When a Cl atom (bonded to 3 Cu of the surface) of the adsorbed product of the step MoCl5 → MoCl4* + Cl* on bare Cu(111) slab (1.14 nm⁻² coverage) is calculated with RPBE ΔSCF on r2SCAN+rVV10 geometries (remark: not checked against measurements; the product may have lower forms), the Cl 2p3/2 BE shift (after adding the work function of the surface without adsorbates, reference: Cl attached to H in HCl vapor) is -4.43 eV.
We ran r2SCAN+rVV10 on TiO2 (rutile phase, 8-f.u. supercell, 4 Ti replaced with Hf) (one special quasirandom structure, stress-free, monoclinic Cm, axes of the ideal rutile cell ordered a ≤ b) (remark: not checked against measurements; undoped rutile TiO2 comes out much too soft; includes local shifts around the defects) and found that its average polar displacement of Ti along a is 0.065 Å, its average Ti polar off-centering along b is 0.065 Å and its average Ti polar off-centering along c is 0.012 Å.
When anatase TiO2 with 2 Zn for Ti and 2 O vacancies in 8 formula units (lowest arrangement found, stress-free, space group P21, the ideal anatase cell's axes a ≤ b) is calculated with GGA-PBEsol (remark: the same calculation in PBEsol on the r2SCAN+rVV10 structure missed its lab check; the anatase cell is probably only metastable; the anatase cell is partly reconstructed), the optical relative permittivity parallel to a is 5.36, the ε∞ (E ∥ b) is 5.18 and the high-frequency dielectric constant along c is 5.28.
When an unsupported (110) nanosheet comprising 6 cationic layers of t-Hf0.5Zr0.5O2 (P42/nmc) (cations ordered in alternating Hf and Zr planes, 2 H2O added to each face of the 26 Å² surface cell, Miller indices for a 3.6 × 3.6 × 5.2 Å cell) is calculated with PBEsol on r2SCAN+rVV10 geometries (remark: the same calculation in r2SCAN+rVV10 missed its lab check; it may have no barrier to the lower form; only metastable), the surface energy (mean of both faces, relative to the crystal and free H2O at 0 K) is -0.31 J/m2 and the adsorption energy per H2O relative to the bare film (negative if favorable) is -1.780 eV.
When N trapped at a vacancy of Ti in TiSi (Pnma) (N next to 2 Si and 3 Ti) is calculated with r2SCAN+rVV10 on rescaled r2SCAN geometries (remark: not checked against measurements), the binding energy of interstitial nitrogen to the vacancy excluding ZPE (positive for attraction) is 0.70 eV and the Eb(N–vacancy) for interstitial N (positive = bound, incl. r²SCAN ZPE) is 0.70 eV.
We ran harmonic transition-state theory on r2SCAN+rVV10//rev-vdW-DF2 on scission of CH2CHCH* into CH2CHC* and H* on the (011) face of PtSi terminated by Si (axes b < a < c) (remark: the same calculation in rev-vdW-DF2 missed its lab check on barriers) and found that its log₁₀ of the forward rate constant kf (s⁻¹) at 200 °C is -10.3, its log₁₀ of the forward rate constant kf (s⁻¹) at 300 °C is -6.2, its log₁₀ of the forward rate constant kf (s⁻¹) at 400 °C is -3.4 and its log10 of the site-normalized backward rate constant in s⁻¹ at unit coverages, 300 °C is 2.1.
We ran r2SCAN with HSE06 band edges on In on C's site in 4H-SiC (P63mc) (on the 2b site with 4 Si neighbours at a mean 1.88 Å) (remark: an unsure finite-size correction; the host's gap may be too narrow; this method missed its lab check) and found that its (+3/+2) defect level above the top of the valence band is 0.57 eV and its (+3/+2) defect level below the bottom of the conduction band is 2.57 eV.
When the aqueous cleavage of the In-O bond of In(OH)2(H2O)-OGa(OH)2(H2O) (a cluster model of an oxide of In, Ga, Zn or Sn, such as IGZO or ITO) by HF2⁻ (3 additional explicit H₂O, etchant at 1 mol L⁻¹, path starting with binding of the new group at the metal center) is calculated with B3LYP-D4/C-PCM (remark: this method missed its lab check; the metal has fewer neighbors than in many solids, so may react far more easily than its film; the metal may hold too few waters; ωB97M-V's barriers on metals are below measured ones; forms with a further bridge, which can be much lower, were left out), the ΔG at 25 °C from the lower to the upper of the two points defining the ωB97M-V barrier is 39.5 kJ/mol.
When the reaction HF(g) → HF(surface, split or whole) on (-111) surface of monoclinic HfO2, bare at first, then loaded with 10.7 HF per nm² (periodic surface cell, 1.31 nm² in area) is calculated with r2SCAN+rVV10 (remark: not checked against measurements; a rebuilt layer, which a real surface needn't reach), the mean energy of reaction for building up this coverage from zero is -1.53 eV and the mean energy of reaction for raising the coverage from 6.9 per nm² to this value is -0.86 eV.
When the band of the N-C stretch of CH2 bonded to C and N (mixed with the rock of CH3 bonded to C; the lower in wavenumber of 2 such; one mode per cell) at the reacting site after the step O-H* + Hf(NEtMe)4 → O-Hf(NEtMe)3* + HNEtMe on OH-terminated α-cristobalite SiO2(101) with 4.9 single Si-OH groups per nm² (computational cell 1.6 nm² in area) is calculated with r2SCAN+rVV10 (remark: such values missed their lab check in r2SCAN+rVV10; the product may have lower forms), the harmonic vibrational wavenumber ν̃ is 866 1/cm.
We ran RPBE on Ti at the (21-31) twin interface of hcp Ru (1 solute atom per 0.93 nm²) (remark: the same calculation in r2SCAN missed its lab check) and found that its solute segregation energy to the lowest-energy site from a substitutional site in bulk Ru (negative if bound) is -0.48 eV.
We ran r²SCAN on F on O's site in ZrSiO4 (I41/amd) (charge +1) (remark: such values missed their lab check) and found that its ΔEB(O 1s) w.r.t. perfect bulk (initial-state approx., 1 atom, 3.3 Å from defect center) is 0.23 eV, its ΔEB(O 1s) w.r.t. perfect bulk (initial-state approx., 1 atom, 4.2 Å from defect center) is 0.56 eV and its ΔEB(O 1s) w.r.t. perfect bulk (initial-state approx., 1 atom, 4.4 Å from defect center) is 0.42 eV.